Simulation summary

Formula; Space group; Case; Method; Remark; Result
4H-SiC; -; aluminum substituting for silicon adjacent to a carbon vacancy (Al(Si)–V(C)), lowest-energy structure taken separately for each charge; DD-r²SCAN; not checked against measurements; "relaxation volume in charge state +1 with the Fermi level at the valence band maximum 2.1 Å³; relaxation volume ΔV_rel of the +1 charge state, Fermi energy at the conduction band edge 2.5 Å³; strain derivative of the defect formation energy, dE_f/dε, for biaxial tension in the (001) plane, q = +1, EF at the VBM -102 meV/%; dE_f/dε (uniaxial stress ∥ [100], tensile ε > 0, q = +1, EF = E_VBM) -41 meV/%"
Si(OH)-Si + OH⁻ reaction in water (Si–Si cleavage, (111)-like corner of the H-capped Si10 cage); -; 3 added explicit waters, c(etchant) = 1 mol/L, along the associative path; r²SCAN-D4/SMD//B3LYP-D4; this method missed its lab check; "Gibbs energy of activation at 25 °C taken as the largest increase from the reactants or any preceding minimum 62.7 kJ mol⁻¹; common logarithm of the transition-state theory (TST) rate per bond per second in 1 molar etchant at 25 °C 1.8"
In2O3 in the amorphous phase; -; "In atom (bonded to 5 O; to 6 O without the defect; 2.24 Å from the defect) at an O vacancy (charge +2; the missing O was bonded to 4 In; nearest metals In at 2.2 Å, In at 2.6 Å, In at 2.7 Å, In at 2.8 Å and In at 3.6 Å)"; r²SCAN; "such values missed their lab check, which had only other elements; a learned potential made the glass; includes a lasting rearrangement of the glass"; "QCC C_Q for In-115 163 MHz; η (EFG) 0.34"
amorphous In-Ga-Zn oxide (In:Ga:Zn = 2:3:1); -; "O atom (neighbours Ga at 1.80 Å (which has 4 O), Ga at 1.85 Å (4 O), In at 2.28 Å (5 O); 3.38 Å from the defect) at an O vacancy (charge +2; the missing O was bonded to 1 In and 2 Ga; nearest metals Ga at 2.4 Å, In at 2.5 Å, Ga at 3.4 Å, In at 3.4 Å and Ga at 3.4 Å)"; r²SCAN ΔSCF; "not checked against measurements; a learned potential made the glass; includes a lasting rearrangement of the glass; without the cell's charged background, about 0.2 eV higher per unit of positive charge"; XPS chemical shift ΔEb of the O 1s level relative to its mean in the defect-free film -0.14 eV
amorphous In-Ga-Zn oxide (In:Ga:Zn = 1:2:1); -; "O atom (bonded to 3 In and 1 Zn; 3.56 Å from the defect) at interstitial H (charge -1; as a hydroxyl; nearest metals In at 2.5 Å, Zn at 2.6 Å, In at 2.7 Å, In at 2.7 Å and Zn at 2.8 Å)"; LAK on r²SCAN geometries; "such values missed their lab check; a learned potential made the glass; it may ionize in a larger cell; metals trap two of the electrons, and in HSE06 such forms are almost never as stable as charge +1; includes a lasting rearrangement of the glass"; ¹⁷O quadrupole coupling C_Q (eQV_zz/h) 3.14 MHz
wurtzite ZnO; -; sulfur substituting for oxygen adjacent to sulfur substituting for oxygen (S(O)–S(O)), charge +1, spin 1/2, about Cs symmetry, nucleus: O with 4 Zn at 1.93 to 1.99 Å, 3.36 Å from the atom with the most spin, mean of 2 alike; r²SCAN on HSE06 geometries; this charge is never the stable one; "electric quadrupole interaction constant eQV_zz/h of O-17 -0.57 MHz; integrated spin magnetization in the atom's Voronoi volume 0.044 electrons"
Ti2CN; I41/amd, #141; vacancy-assisted yttrium migration, atomically ordered alloy, impurity substituting for titanium and paired with a vacant titanium site; RPBE on r²SCAN geometries; the same calculation in r2SCAN missed its lab check; Q at fixed vacancy concentration 3.94 eV
O adsorbed at 3.1 per nm² on Ge(100)-(2×1) with one H terminating each dimer atom; -; reaction O(g) → O(surface), cell area 1.28 nm²; HSE06//r²SCAN+rVV10; "r2SCAN+rVV10 missed its lab check on metals; a rebuilt layer, which a real surface needn't reach"; ΔEr averaged over coverage from 0 to this value -5.28 eV
amorphous gallium-zinc oxide (1:2 Ga:Zn); -; "Zn atom (bonded to 4 O; 2.90 Å from the defect) at interstitial H (charge -1; as a hydroxyl; nearest metals Zn at 2.4 Å, Zn at 2.4 Å, Ga at 2.5 Å, Zn at 2.9 Å and Zn at 3.1 Å)"; HSE06 on r²SCAN geometries; "such values missed their lab check; a learned potential made the glass; metals trap two of the electrons, and in HSE06 such forms are almost never as stable as charge +1; includes a lasting rearrangement of the glass; the sign means little, as η is near 1"; nuclear quadrupole coupling constant C_Q of ⁶⁷Zn 19.5 MHz
amorphous indium-zinc oxide (1:1 In:Zn); -; In atom (bonded to 5 O at 2.09 to 2.19 Å), non-defective cell, melt-quench realization 6; r²SCAN with semicore states; "such values missed their lab check, which had only other elements; a learned potential made the glass"; QCC C_Q for In-115 352 MHz
bare monoclinic HfO2(-111); -; Hf atom (bonded to 4 I, and to 2 O of the surface) of intact adsorbed HfI4, coverage 0.76 per nm²; r²SCAN ΔSCF on r²SCAN+rVV10 geometries; "not checked against measurements; less sure for a transition metal in a compound"; "ΔEB(Hf 4f7/2) relative to Hf bound to 4 I in HfI4(g) -1.42 eV; initial-state term of ΔEB(Hf 4f7/2) relative to Hf attached to 4 I in HfI4 gas -0.59 eV; Hf 4f7/2 core-level shift minus its initial-state part, relative to Hf bonded to 4 I in gas-phase HfI4 -0.83 eV"
ZnInGaO4; R3m, #160; silver substituting for gallium (Ag(Ga)), ordered structural model, uncharged defects at 1 × 10²⁶ m⁻³, orientation-averaged; HSE06 (partly with r²SCAN force constants) + T-matrix and Boltzmann transport; "the same calculation in r2SCAN missed its lab check; the real, disordered material conducts heat much less well"; "phonon thermal conductivity at 300 K with the defect's mass mismatch but unchanged force constants 24.0 W/(m K); lattice thermal conductivity κL at 300 K including only the force-constant perturbation of the defect 21.0 W/(m K)"
luzonite Ga0.75Al0.25As; P-43m, #215; cobalt interstitial defect (Co(i)), alloy with an ordered atomic arrangement; r²SCAN with HSE06 band edges; "a lower state may be missing; a charge may not be stable"; q_min (lowest stable charge state) -1 e
Ruddlesden-Popper Sr3Zr2O7; -; (001) film at 0% biaxial strain, space group Cmc21, the ideal Ruddlesden-Popper cell's axes a ≤ b; PBEsol; "the same calculation in r2SCAN+rVV10 missed its lab check; r2SCAN+rVV10 missed a lab check of how strain shifts anatase's soft mode"; "frequency of the soft mode polarized along a 94 cm-1; soft-mode frequency along the b axis 94 cm-1; a-axis soft-mode contribution normalized to the a-axis ionic dielectric constant 0.14; relative contribution of the soft mode to the lattice dielectric constant along b 0.14; c-axis soft-mode contribution normalized to the c-axis ionic dielectric constant 0.24"
amorphous SiO2 slab bearing 4.1 OH per square nanometer of surface; -; "band of the Hf-N stretch of N bonded to two C and Hf (mixed with the rock of CH3 bonded to C; the higher in wavenumber of 2 such; one mode per cell) at the reacting site before the step O-H* + (O)2Hf(NEtMe)2* → (O)3Hf(NEtMe)* + HNEtMe (earlier: Hf(NEtMe)4 binds at O-H and loses NEtMe as HNEtMe, then the grafted group loses NEtMe as HNEtMe to another O-H), simulation cell of 1.5 nm²"; rev-vdW-DF2; "not checked against measurements; one small patch, and a learned potential made the glass"; IR intensity per cell with the field normal to the surface 0.0 km/mol
the reaction RuOF4* + Al* → RuOF3* + AlF* on Ru(0001) precovered with 13.8 Al per nm²; -; 1.02 nm² cell; rev-vdW-DF2; "this method missed its lab check on clean surfaces' barriers; the barrier may be too high, as the path starts above the reactants' lowest state; the barrier may be too low, as DFT didn't follow the whole path; the clean surface was searched harder than the layer"; coverage-induced shift of the transition-state energy from its clean-surface value, both relative to the gas phase -0.62 eV
TiCl2* + H* → TiCl* + HCl* on Ti5Si3(0001) (Si/Ti termination); -; -; optB88-vdW//rev-vdW-DF2; "the same calculation in rev-vdW-DF2 missed its lab check; the program warned about an electronic state; the path's real top is probably higher; probably too high; only an estimate, as no saddle converged"; energy barrier measured from the isolated adsorbed reactants 3.69 eV
tetragonal SrTiO3; -; technetium substituting for titanium (Tc(Ti)), μ_tot(q = +2) = 1 μB, μ_tot(q = +1) = 2 μB; HISS; "depends on the cell's size; may include a distortion of the host itself; this method missed its lab check"; "double donor level (2+/1+) above Ev 1.56 eV; double donor level (2+/1+) below Ec 2.50 eV"
Pt(111) clean surface; -; reaction Cu(acac)2 → Cu(acac)* + acac* (dissociative adsorption), surface supercell of 1.07 nm²; r²SCAN+rVV10; "not checked against measurements; its electronic state is in doubt"; reactant adsorption energy (negative if bound) -2.98 eV
otherwise H-covered Si(001)-2×1; -; band of the bend of SiH bonded to Ge and two Si (2 modes per cell) at the reacting site after the step SiH4(g) → SiH3* + H* (at the two atoms of one dimer (bare Si and bare Ge)), 2.4 nm² cell; r²SCAN+rVV10; "not checked against measurements; the product may have lower forms"; IR intensity per cell with the field normal to the surface 0.6 km/mol
C11b-WSi2 (103)[010] STGB with interstitial H; -; areal solute density 1/1.00 nm⁻²; RPBE; not checked against measurements; segregation energy for the energetically preferred site, interstitial solute in bulk WSi2 as reference (negative = stable segregation) -0.16 eV
MgO; Fm-3m, #225; boron substituting for magnesium adjacent to a hydrogen interstitial defect (B(Mg)–H(i)), charge +1, spin 1/2, about Cs symmetry, nucleus: Mg with 6 O at 2.03 to 2.12 Å and 1 B at 2.52 Å, 2.52 Å from the atom with the most spin, mean of 2 alike; PBEsol on HSE06 geometries; "this charge is never the stable one; the isotropic part lacks core polarization"; "A_iso(²⁵Mg) -2.70 MHz; axial component b of the ²⁵Mg hyperfine tensor (A∥ = A_iso + 2b) -0.15 MHz"
initially bare rutile GeO2(110), after replacing 1.9 O per nm² by S; -; cell area 1.07 nm²; r²SCAN+rVV10; sensitive to the slab's thickness; "average Bader charge on added S atoms coordinated to 2 Ge -0.78 e; mean S-Ge bond length for added S bonded to 2 Ge 2.209 Å"
amorphous In-Ga-Zn oxide (In:Ga:Zn = 2:1:1); -; "In atom (neighbours O at 2.12, 2.18, 2.21 and 2.31 Å; H at 1.74 Å; nearest metal Ga at 3.02 Å; 1.74 Å from the defect) at an O vacancy with one H 2.1 Å away (charge -1; as H on metal; the missing O was bonded to 2 In and 1 Ga; the metals nearest to the vacant site are Ga at 1.5 Å, In at 1.7 Å, In at 2.3 Å, Ga at 3.8 Å and In at 3.9 Å)"; HSE06 on r²SCAN geometries; "such values missed their lab check, which had only other elements; a learned potential made the glass; metals trap two of the electrons, and in HSE06 such forms are almost never as stable as charge +1"; "QCC C_Q for In-115 -414 MHz; η (EFG) 0.32"
bare (100) face of TiN; -; "surface N atom (bonded to 5 Ti, and to Ti of the adsorbate; 0.1 Å above the adsorbate-free surface's top heavy atom) beside intact adsorbed TiBr4, surface coverage 0.86 nm⁻²"; PBEsol ΔSCF on r²SCAN+rVV10 geometries; its lab check passed, but had no case like this; "N 1s binding energy (referenced to the Fermi level, calibrated to one measured line) 397.79 eV; ΔBE(N 1s) vs. the substrate peak 0.36 eV"
zinc-blende GaAs; F-43m, #216; carbon substituting for arsenic adjacent to an arsenic vacancy (C(As)–V(As)), μ_tot(q = +1) = 1 μB, μ_tot(q = 0) = 0 μB; HSE06; one charge is never the lowest (negative U); "donor level (1+/0) above Ev 0.07 eV; donor level (1+/0) below Ec 1.28 eV"
β-Si3N4(0001) surface terminated with 6.0 F and 6.0 NH per nm²; -; ligand transfer F* + SiHCl(CH3)2 → Cl* + SiHF(CH3)2, which hands Cl to a top Si atom (originally bonded to 3 N and 1 F), cell area 1.50 nm²; ωB97M-V//r²SCAN+rVV10; r2SCAN+rVV10 missed its lab check on barriers; "activation energy Ea, referenced to the adsorbed state 2.25 eV; ΔETS (relative to the separated reactants) 1.68 eV; reverse barrier height referenced to the adsorbed products 1.96 eV; overall activation energy with desorption included, taken as the largest climb from any state to a later one 2.25 eV"
aluminum-doped ZnSe (F-43m) with a dopant concentration of 3.4×10²⁰ atoms/cm³ (1.56% of the zinc replaced); -; periodically repeated neutral dopants, lattice constants fixed at the undoped r2SCAN values, no SOC; r²SCAN; the same calculation in HSE06 missed its lab check; "Burstein–Moss shift ΔEBM (undoped host, rigid bands, same electron concentration) 0.953 eV; optical effective mass m*_opt from rigidly filling the undoped host's conduction band with as many electrons 0.300 m_0; unscreened plasma frequency ħω_p (rigid-band model of the undoped host, same electron density) 1.26 eV"
the aqueous cleavage of the Si-N bond of Si(NH2)2(OH)-NHSiH3 (a cluster model of silicon nitride) by acid hydrolysis with H3O⁺; -; 4 further explicit waters, etchant at 1 mol/L, an alternative to the lowest path found, associative path; ωB97M-V/SMD//B3LYP-D4; "this method missed its lab check; ωB97M-V's Si-N barriers are far below those from measured etch rates"; Gibbs energy of activation at 25 °C taken as the largest increase from the reactants or any preceding minimum 71.6 kJ mol⁻¹
RhSi; Pnma, #62; unsupported (001) film with a thickness of 1.28 nm, made, 16 atomic layers thick, Si surface and Rh subsurface layers 0.93 Å apart on each side before relaxation, [010] transport at 300 K, resolved by projection onto atom-centered spheres; r²SCAN; -; "relative contribution of atomic layer 1 from the top (silicon) to the ballistic conductance 3.9 %; relative contribution of atomic layer 2 from the top (rhodium) to the ballistic conductance 9.1 %; relative contribution of atomic layer 3 from the top (rhodium) to the ballistic conductance 12.4 %; relative contribution of atomic layer 4 from the top (silicon) to the ballistic conductance 1.6 %; relative contribution of atomic layer 5 from the top (silicon) to the ballistic conductance 1.6 %; relative contribution of atomic layer 6 from the top (rhodium) to the ballistic conductance 9.8 %"
a single Ru adatom on Mo(110) with Cu in a quarter of its top layer; -; -; transition-state theory on PBEsol with r²SCAN+rVV10's prefactor; "not checked against measurements; the added element's arrangement is assumed; the prefactor is assumed, and may be tenfold off"; "rate constant kex(25 °C) per path for exchange with a surface atom 0.00014 s⁻¹; rate constant kex(100 °C) per path for exchange with a surface atom 0.24 s⁻¹; rate constant kex(250 °C) per path for exchange with a surface atom 1200 s⁻¹; rate constant kex(400 °C) per path for exchange with a surface atom 130000 s⁻¹"
corundum (Al2O3); -; silicon substituting for aluminum adjacent to zinc substituting for aluminum (Si(Al)–Zn(Al)), lowest-energy structure taken separately for each charge; HSE06; "the pair may not be bound; its two charges lie on unlike sites or axes; not checked against measurements"; "(0/-2) charge transition level above the VBM at -1.5% hydrostatic volume change 7.563 eV; (0/-2) charge transition level above the VBM at +1.5% hydrostatic volume change 7.248 eV; Fermi level above EV at which the stable charge state changes between 0 and -2, with -2% biaxial strain in the (001) plane 7.724 eV; Fermi level above EV at which the stable charge state changes between 0 and -2, with +2% biaxial strain in the (001) plane 6.845 eV; defect level E(0/-2) − Ev in the most stable orientation, uniaxially stressed along [100] to -1% strain 7.453 eV; defect level E(0/-2) − Ev in the most stable orientation, uniaxially stressed along [100] to +1% strain 7.296 eV"